[transition-state theory on r2SCAN+rVV10] bare molybdenum(110), MoO2Cl2 adsorbed on a full inhibitor layer of chlorotrimethylsilane (bound by SiMe3Cl → SiC3H9* + Cl*; 2.0 per nm²), 1.54 nm² periodic slab, gas held at 10 Pa (remark: not checked against measurements; the inhibitors move aside, over an unknown barrier; with estimated vibrations): lg θeq for molecular adsorption at 400 °C, with no reactions considered = 0.0
[transition-state theory on optB88-vdW//r2SCAN+rVV10] bare tungsten(110), tetrakis(tert-butoxo)hafnium adsorbed on a full inhibitor layer of butanethiol (bound by BuSH → C4H9* + S* + ½ H2; 2.7 per nm²), less one molecule per cell,, 1.48 nm² periodic slab, gas held at 10 Pa (remark: not checked against measurements; with estimated vibrations): lg θeq for molecular adsorption at 250 °C, with no reactions considered = -3.0
[transition-state theory on HSE06-D3(BJ)//r2SCAN+rVV10] amorphous HfO2 with 6.7 OH per nm², bis(ethylcyclopentadienyl)ruthenium adsorbed on a full inhibitor layer of 3-hexyne (bound by hexyne + H* → C6H11*; 2.5 per nm²), 1.19 nm² cell, gas at 10 Pa (remark: not checked against measurements; one patch of a glass that a learned potential made; with estimated vibrations): lg θeq for molecular adsorption at 250 °C, with no reactions considered = -7.9
[transition-state theory on optB88-vdW//r2SCAN+rVV10] a-TiO₂ slab with 4.1 surface OH per nm², MoCl5 adsorbed on a full inhibitor layer of bis(dimethylamino)dimethylsilane (bound by SiMe2(NMe2)2 + H* → SiC4H12N* + C2H7N; 2.0 per nm²), less one molecule per cell,, 1.46 nm² periodic slab, gas held at 10 Pa (remark: not checked against measurements; one patch of a glass that a learned potential made; with estimated vibrations): lg θeq for molecular adsorption at 400 °C, with no reactions considered = -2.1
[transition-state theory on r2SCAN+rVV10] bare copper(111), trimethylaluminium adsorbed on a full inhibitor layer of butanethiol (bound by BuSH → C4H9S* + ½ H2; 6.1 per nm²), less one molecule per cell,, 1.48 nm² periodic slab, gas held at 10 Pa (remark: not checked against measurements; with estimated vibrations): lg θeq for molecular adsorption at 250 °C, with no reactions considered = -7.9
[transition-state theory on rev-vdW-DF2//r2SCAN+rVV10] hydroxylated monoclinic ZrO2(-111), with 4.5 bridging OH per nm², HfCl4 adsorbed on a full inhibitor layer of butanal (bound by butanal + H* → C4H9O*; 3.0 per nm²), 1.33 nm² cell, gas at 10 Pa (remark: not checked against measurements; with estimated vibrations): lg θeq for molecular adsorption at 250 °C, with no reactions considered = -2.9
[transition-state theory on rev-vdW-DF2//r2SCAN+rVV10] bare TiN(100), MoCl5 adsorbed on a full inhibitor layer of aniline (bound by aniline → C6H6N* + ½ H2; 4.5 per nm²), 1.78 nm² cell, gas at 10 Pa (remark: not checked against measurements; it binds more strongly between the inhibitors; its electronic state is in doubt; the adsorbed precursor is ionized, so this holds only at about one per cell; with estimated vibrations): lg θeq for molecular adsorption at 400 °C, with no reactions considered = -6.7
[transition-state theory on optB88-vdW//r2SCAN+rVV10] a-Al₂O₃ slab with 7.2 surface OH per nm², bis(ethylbenzene)molybdenum adsorbed on a full inhibitor layer of ethanol (bound by EtOH + OH* → C2H5O* + H2O; 5.4 per nm²), 1.11 nm² periodic slab, gas held at 10 Pa (remark: not checked against measurements; crowded by its periodic images; one patch of a glass that a learned potential made; the slab has a lower form; with estimated vibrations): lg θeq for molecular adsorption at 250 °C, with no reactions considered = -5.9
[transition-state theory on optB88-vdW//r2SCAN+rVV10] amorphous Si₃N₄ with surface densities of 4.3 NH₂ and 4.3 NH per nm², MoO2Cl2 adsorbed on a full inhibitor layer of butanoic acid (bound by nPrCOOH + NH2* → C4H7O2* + NH3; 4.3 per nm²), 1.16 nm² periodic slab, gas held at 10 Pa (remark: not checked against measurements; one patch of a glass that a learned potential made; the slab has a lower form; with estimated vibrations): lg θeq for molecular adsorption at 400 °C, with no reactions considered = -6.1
[transition-state theory on r2SCAN+rVV10] a-SiO₂ slab with 4.1 surface OH per nm², benzaldehyde adsorbed, 1.45 nm² periodic slab, gas held at 10 Pa (remark: not checked against measurements; one patch of a glass that a learned potential made; the slab has a lower form): lg θeq for molecular adsorption at 250 °C, with no reactions considered = -2.3
[transition-state theory on r2SCAN+rVV10] a-InGaZnO₄ slab with 6.9 surface OH per nm², bis(ethylcyclopentadienyl)ruthenium adsorbed on a full inhibitor layer of (dimethylamino)trimethylsilane (bound by SiMe3(NMe2) + H* → SiC3H9* + C2H7N; 3.4 per nm²), less one molecule per cell,, 1.16 nm² periodic slab, gas held at 10 Pa (remark: not checked against measurements; one patch of a glass that a learned potential made; the slab has a lower form; with estimated vibrations): lg θeq for molecular adsorption at 250 °C, with no reactions considered = -8.1
[transition-state theory on optB88-vdW//r2SCAN+rVV10] bare platinum(111), MoCl5 adsorbed on a full inhibitor layer of acetic acid (bound by AcOH → C2H3O2* + ½ H2; 7.2 per nm²), 1.67 nm² periodic slab, gas held at 10 Pa (remark: not checked against measurements; each molecule is taken to wait as the bound ion; the adsorbed precursor is ionized, so this holds only at about one per cell; with estimated vibrations): lg θeq for molecular adsorption at 400 °C, with no reactions considered = -3.7
[transition-state theory on rev-vdW-DF2//r2SCAN+rVV10] bare ruthenium(0001), (benzene)(1,3-cyclohexadiene)ruthenium adsorbed on a full inhibitor layer of acetic acid (bound by AcOH → C2H3O2* + ½ H2; 7.6 per nm²), 1.57 nm² periodic slab, gas held at 10 Pa (remark: not checked against measurements; with estimated vibrations): lg θeq for molecular adsorption at 250 °C, with no reactions considered = -11.5
[transition-state theory on ωB97M-V//r2SCAN+rVV10] a-Ta₂O₅ slab with 4.7 surface OH per nm², bis(ethylcyclopentadienyl)ruthenium adsorbed on a full inhibitor layer of ethanol (bound by EtOH + OH* → C2H5O* + H2O; 4.7 per nm²), 1.27 nm² periodic slab, gas held at 10 Pa (remark: not checked against measurements; one patch of a glass that a learned potential made; the slab has a lower form; with estimated vibrations): lg θeq for molecular adsorption at 250 °C, with no reactions considered = -8.1
[transition-state theory on HSE06-D3(BJ)//r2SCAN+rVV10] Si(100) (2×1) reconstructed surface with every dimer atom capped by one H, methoxo(methyl)bis(methylcyclopentadienyl)hafnium adsorbed, 1.18 nm² periodic slab, gas held at 10 Pa (remark: not checked against measurements): lg θeq for molecular adsorption at 250 °C, with no reactions considered = -7.5
[transition-state theory on rev-vdW-DF2//r2SCAN+rVV10] bare Co(0001), MoO2Cl2 adsorbed on a full inhibitor layer of (dimethylamino)trimethylsilane (bound by SiMe3(NMe2) → SiC5H14N* + ½ H2; 2.0 per nm²), 1.47 nm² cell, gas at 10 Pa (remark: not checked against measurements; with estimated vibrations): lg θeq for molecular adsorption at 400 °C, with no reactions considered = 0.0